First-principles data

Q: What does r²SCAN+U give for KMoO(PO4)Cl (#129) (remark: has imaginary modes; without LO-TO splitting)?
A: The highest zone-center phonon is 1147 cm⁻¹.